Calculated properties

At the HISS level, the (101) PtTe surface [No. 131] (slab thickness = 10.2 Å) shows a valence band maximum below the vacuum level of 5.6 eV. According to mBEEF, the (10-10) Co3Ni3Cu surface [No. 176] (slab thickness = 11.3 Å) (remark: doubtful: it includes the strain energy of another functional's geometry) has a γ_surf of 2.0 J/m^2. According to hybrid DFT (HSE06), the (001) SrAuP surface [No. 198] (slab thickness = 6.5 Å) has a computed Eg^dir of 0.958 eV. At the DFT (r2SCAN) level, ZnBa2CuO4 [No. 123] shows a D(E) averaged from about 0.4 eV below to about 0.4 eV above EF of 0.097 states/eV per atom. At the hybrid DFT (HSE06) level, the (001) LaPdGe2 surface [No. 63] (slab thickness = 8.8 Å) shows a computed bandgap energy of 0.0 eV. According to DFT-PBEsol, Ni substituting for Pt (site 1 of 2) in CrPt3 [I4/mmm] (1 in 24) has a D(E) averaged from about 0.4 eV below to about 0.4 eV above EF of 1.057 states/eV per atom, a DOS spin polarization near EF of 2.42 % and a largest local magnetic moment (spin contribution) of 2.532 μB. At the HSE06+D3(BJ) level, TiSn2TaS8 [No. 10] shows a computed bandgap energy of 0.0 eV. At the DFT (r2SCAN) level, a C(i)⁰ center in Ca3Cu4 [No. 148] (Cu-rich limit, 28-atom supercell) (remark: doubtful: it includes the strain energy of another functional's geometry) shows an E_f of 1.1 eV. According to r²SCAN+D3(BJ)-ATM, a sheet of HfZr4Se10 [C2/m] (2 layers) has a cleavage energy of 0.3 J/m^2. At the hybrid DFT (HSE06) level, LiBa3Ta2O9 [P-3m1] shows a D(E) averaged from about 0.4 eV below to about 0.4 eV above EF of 0.507 states/eV per atom. According to PBEsol+D3(BJ), the (010) surface of Sr2ZnPBi [P21/m] (6.7 Å film) has a valence band maximum below the vacuum level of 3.9 eV. According to DFT (LDA), the (110) surface of Cu2SnS3 (dicopper tin trisulfide) [No. 36] (slab thickness = 11.4 Å) has an electron affinity χ of 5.0 eV. According to MGGAC, a V(Al)⁰ center (site 4 of 6) in Al6NP4As [No. 6] (supercell of 48 atoms) (remark: doubtful: the moment doesn't fit the electron count, so bands are partly filled on this k-mesh) has a computed largest gap near EF of 0.484 eV and a computed HOMO-LUMO gap of 0.000 eV. According to DFT-PBEsol, K2SBr6 [Fm-3m] has an electron effective mass m* of 0.29 m₀. According to DFT (r2SCAN), a Cl(S) center in SrS2 (strontium disulfide) [No. 15] (1-in-16 replacement) (remark: doubtful) has a total magnetic moment per cell of 0.333 μB and a largest local magnetic moment (spin contribution) of 0.115 μB. According to DFT-PBEsol, a Sn(Ta) center (site 2 of 3) in Ta6Mo [No. 139] (1-in-30 replacement) has a D(E) averaged from about 0.4 eV below to about 0.4 eV above EF of 1.028 states/eV per atom.